Calculated properties

formula & space group & theory & enthalpy of formation [eV/atom] & lab value \\
\hline
tetragonal CoPt2 & I4/mmm & DFT-r2SCAN & -0.15 & - \\
tetragonal silver bismuth sulfide (AgBiS2) & P4/mmm & r2SCAN+rVV10 & -0.23 & AgBiS2 (phase not stated): formation enthalpy -118.6 kJ/mol (298 K, EMF) \\
orthorhombic Ba2NbVC2N2 & Pmma & DFT-r2SCAN & -0.77 & - \\
LaAcGaN3 & C2/c & r2SCAN+rVV10 & -1.28 & - \\
trigonal La3C12As2 & P-3m1 & r2SCAN+D4 & -0.49 & - \\
Cu3PS4 & P-43m & DFT-r2SCAN & -0.33 & - \\
rhombohedral La4Ti3O12 & R-3 & DFT-r2SCAN & -3.65 & - \\
monoclinic Cr5Se8 & C2/m & DFT-r2SCAN & -0.79 & - \\
anatase-type zirconia & - & DFT-r2SCAN & -3.71 & ZrO2 (baddeleyite, P21/c): formation enthalpy -1100.6 kJ/mol (298 K) \\
rhombohedral PbSb2(PO4)2(P2O7)2 & R-3 & r2SCAN+rVV10 & -2.00 & - \\
hexagonal K3Ta8Te4Se6S6 & P-6m2 & DFT-r2SCAN & -1.08 & - \\
tetragonal NiIrGa2 & P4/mmm & DFT-r2SCAN & -0.34 & - \\
triclinic KLi3TiO4 & P-1 & r2SCAN+rVV10 & -2.57 & - \\
tetragonal Ni7ZnP2 & I4/mmm & DFT-r2SCAN & -0.39 & - \\
cubic VOsIrZn & F-43m & DFT-r2SCAN & -0.34 & - \\
monoclinic VO(NO3)3 & P21/c & r2SCAN+rVV10 & -0.81 & - \\
cubic ordered Ti3In0.5Ga0.5 & Pm-3 & DFT-PBEsol & -0.24 & - \\
hexagonal Ta3Tl2C2 & P63/mmc & DFT-r2SCAN & -0.32 & - \\
tetragonal Sc3Zr6Ga2Ge6Te & P-4m2 & r2SCAN+rVV10 & -0.93 & - \\
orthorhombic bismuth pentafluoride (BiF5) & Cmc21 & HSE06+D3 & -1.68 & - \\
V6Ni20ZnGa & P21/m & DFT-r2SCAN & -0.21 & - \\
Ca16La7BeSb8O48 & P1 & r2SCANh & -2.79 & - \\
γ-brass Co2Zn11 & - & DFT-r2SCAN & -0.07 & - \\
trigonal NaNb9C6S6 & P-31m & DFT-r2SCAN & -0.95 & - \\